Calculated properties

Compound & System & Method & Remark & Result \\
\hline
α-cristobalite SiO2(101) with 4.9 single silanols per nm² & band of the O-H stretch of OH bonded to Hf (the 2nd highest in wavenumber of 3 such; one mode per cell) at the reacting site before the step Hf-O-H* + SiH(NMe2)3 → Hf-O-SiH(NMe2)2* + HNMe2 (earlier: HfCl4 binds at O-H and loses Cl as HCl, then H2O replaces the grafted group's Cl with OH, releasing HCl (three times)), 1.6 nm² cell & r2SCAN+rVV10 & - & mean length of the stretching bonds 0.959 Å; Cartesian force constant between the bond's two atoms (along the bond) 51.2 eV/Å² \\
β-phase Si$_{3}$N$_{4}$ (0001) surface with areal densities of 6.0 NH$_{2}$/nm² and 6.0 NH/nm² & band of the N-C stretch of CH2 bonded to C and N (mixed with the C-C stretch of CH3 bonded to C; rock of CH3 bonded to C; the lower in wavenumber of 2 such; one mode per cell) at the reacting site after the step N-H* + Hf(NEtMe)4 → N-Hf(NEtMe)3* + HNEtMe, 1.5 nm² cell & r2SCAN+rVV10 & the product may have lower forms & mean length of the stretching bonds 1.452 Å; Cartesian force constant between the bond's two atoms (along the bond) 18.6 eV/Å²; share of the named motion in the band 24 % \\
bare Rh(111) & band of the antisymmetric C-H stretch of CH3 bonded to Si (6 modes per cell) at the reacting site after the step SiMe3(NMe2) → SiMe3* + NMe2*, 1.0 nm² cell & rev-vdW-DF2 & the product may have lower forms & mean length of the stretching bonds 1.104 Å \\
amorphous InGaZnO$_{4}$ slab bearing 6.9 OH per square nanometer of surface & band of the Ga-O stretch of OH bonded to Ga (the higher in wavenumber of 2 such; one mode per cell) at the reacting site before the step O-H* + Si(OEt)4 → O-Si(OEt)3* + EtOH, 1.2 nm² cell & rev-vdW-DF2 & one small patch, and a learned potential made the glass & mean length of the stretching bonds 1.807 Å \\
SH/H-terminated Ge(100)-(2×1) (one of each per dimer, all SH on the same side of the dimer row) & band of the S-H stretch of SH bonded to Ge (one mode per cell) at the reacting site before the step S-H* + HfCl4 → S-HfCl3* + HCl, 1.3 nm² cell & rev-vdW-DF2 & - & mean length of the stretching bonds 1.359 Å \\
hydroxylated (-111) face of monoclinic-phase HfO$_{2}$ with singly coordinated OH at 2.3 nm⁻² and bridging OH at 2.3 nm⁻² & band of the antisymmetric Mo-F stretch of F bonded to Mo (one mode per cell) at the reacting site before the step O-MoF5* + H2O → O-MoF4(OH)* + HF (earlier: MoF6 binds at O-H and loses F as HF), 1.3 nm² cell & r2SCAN+rVV10 & other bonds also changed, which the equation doesn't show & mean length of the stretching bonds 1.846 Å; Cartesian force constant between the bond's two atoms (along the bond) 23.7 eV/Å² \\
bare Ru(0001) surface & band of the Ru-C stretch of CH bonded to two C and Ru (mixed with the skeletal bend at CH bonded to two C and Ru; the higher in wavenumber of 2 such; one mode per cell) at the reacting site after the step RuCp2 → Ru(C5H5)* + C5H5*, 1.0 nm² cell & rev-vdW-DF2 & the product may have lower forms & mean length of the stretching bonds 2.179 Å \\
hydroxylated hexagonal La$_{2}$O$_{3}$(0001) with 10.0 × 10¹⁴ OH per cm² & band of the symmetric Si-C stretch of CH3 bonded to Si (one mode per cell) at the reacting site after the step O-H* + SiMe3(NMe2) → O-SiMe3* + HNMe2, 1.2 nm² cell & PBEsol & one of several forms of this termination; the product may have lower forms & mean length of the stretching bonds 1.884 Å \\
H/Si(110) (H-capped everywhere but the reacting site) & band of the Si-H stretch of SiH bonded to Ge and two Si (one mode per cell) beside the reacting site before the step PH3(g) → PH2* + H* (at two bonded surface atoms (bare Ge and bare Ge)), 1.3 nm² cell & r2SCAN+rVV10 & - & mean length of the stretching bonds 1.497 Å; Cartesian force constant between the bond's two atoms (along the bond) 15.6 eV/Å² \\
OH/H-terminated GaAs(110) (one OH on each surface Ga, one H on each surface As) & band of the Ga-O stretch of OH bonded to Ga (3 modes per cell) at the reacting site after the step O-H* + SiMe3(NMe2) → O-SiMe3* + HNMe2, 1.4 nm² cell & PBEsol & the product may have lower forms & mean length of the stretching bonds 1.822 Å \\
fluorinated monoclinic ZrO2(-111), with 18.0 F per nm² & band of the Zr-F stretch of F bonded to two Zr (mixed with the antisymmetric Zr-F stretch of F bonded to three Zr; the lower in wavenumber of 2 such; 3 modes per cell), 1.3 nm² cell & r2SCAN+rVV10 & - & mean length of the stretching bonds 2.082 Å; Cartesian force constant between the bond's two atoms (along the bond) 8.5 eV/Å² \\
bare Mo(110) & band of the C-H stretch of CH bonded to two C and two Mo (4 modes per cell) at the reacting site before the step C5H5* + H* → CpH (earlier: CpH dissociates at a bond to H), 1.1 nm² cell & PBEsol & - & mean length of the stretching bonds 1.098 Å \\
4H-SiC(0001) surface with each topmost Si atom terminated by one OH group & band of the O-H stretch of hydrogen-bonded OH bonded to Si (the 3rd highest in wavenumber of 3 such; one mode per cell) at the reacting site after the step O-H* + Hf(NMe2)4 → O-Hf(NMe2)3* + HNMe2, 1.0 nm² cell & r2SCAN+rVV10 & an idealized termination; the product may have lower forms & mean length of the stretching bonds 1.038 Å; Cartesian force constant between the bond's two atoms (along the bond) 21.0 eV/Å²; hydrogen-bond length from H to N 1.62 Å \\
hydroxyl-terminated α-Al$_{2}$O$_{3}$(0001) (15.3 μ-OH/nm²) & band of the O-H stretch of hydrogen-bonded OH bonded to two Al (the higher in wavenumber of 2 such; one mode per cell) at the reacting site before the step O-SiMe3* + TiCl4 → O-TiCl3* + SiMe3Cl (earlier: SiMe3(NMe2) binds at O-H and loses NMe2 as HNMe2), 1.4 nm² cell & rev-vdW-DF2 & - & mean length of the stretching bonds 0.967 Å \\
bare Al(111) & band of the symmetric Al-O stretch of O bonded to three Al (mixed with the motion of the slab's own bonds; one mode per cell) at the reacting site after the step MoO2Cl2 → MoOCl2* + O*, 1.1 nm² cell & r2SCAN+rVV10 & the product may have lower forms & mean length of the stretching bonds 1.826 Å; Cartesian force constant between the bond's two atoms (along the bond) 9.8 eV/Å²; share of the named motion in the band 79 % \\
bare Ir(111) surface & band of the antisymmetric C-H stretch of CH3 bonded to N (mixed with the C-H stretch of CH3 bonded to N; the 2nd highest in wavenumber of 3 such; 9 modes per cell) at the reacting site after the step Ti(NMe2)4 → Ti(NMe2)3* + NMe2*, 1.0 nm² cell & rev-vdW-DF2 & the product may have lower forms & mean length of the stretching bonds 1.107 Å \\
otherwise hydrogen-passivated Si$_{0.25}$Ge$_{0.75}$(001)-2×1 surface & band of the symmetric B-H stretch of BH2 bonded to two Si (one mode per cell) at the reacting site after the step B2H6(g) → BH3* + BH3(g) (at the two atoms of one dimer (bare Si and bare Si)), 2.5 nm² cell & r2SCAN+rVV10 & the product may have lower forms & mean length of the stretching bonds 1.199 Å; Cartesian force constant between the bond's two atoms (along the bond) 21.1 eV/Å² \\
bare W(110) surface & band of the antisymmetric C-H stretch of CH3 bonded to C (the higher in wavenumber of 2 such; 2 modes per cell) at the reacting site after the step Ru(dmbd)(CO)3 → Ru(dmbd)(CO)2* + CO* (dmbd = 2,3-dimethylbutadiene), 1.1 nm² cell & PBEsol & the product may have lower forms & mean length of the stretching bonds 1.101 Å \\
bare GaN(10-10) & band of the Si-N stretch of N bonded to three Ga and Si (mixed with the symmetric Ga-N stretch of N bonded to three Ga and Si; one mode per cell) at the reacting site after the step SiMe3(NMe2) → SiMe3* + NMe2*, 1.0 nm² cell & r2SCAN+rVV10 & the product may have lower forms & mean length of the stretching bonds 1.794 Å; Cartesian force constant between the bond's two atoms (along the bond) 12.5 eV/Å²; share of the named motion in the band 56 % \\
Si$_{0.5}$Ge$_{0.5}$(100) with every dimer's Si capped by OH and its Ge by H, the OH groups on alternate sides of the row & band of the Si-O stretch of OH bonded to Si (mixed with the bend of OH bonded to Si; motion of the slab's own bonds; the higher in wavenumber of 2 such; 2 modes per cell) at the reacting site before the step O-H* + SiMe3(NMe2) → O-SiMe3* + HNMe2, 1.2 nm² cell & r2SCAN+rVV10 & one random arrangement of the alloy & mean length of the stretching bonds 1.660 Å; Cartesian force constant between the bond's two atoms (along the bond) 24.4 eV/Å²; share of the named motion in the band 45 % \\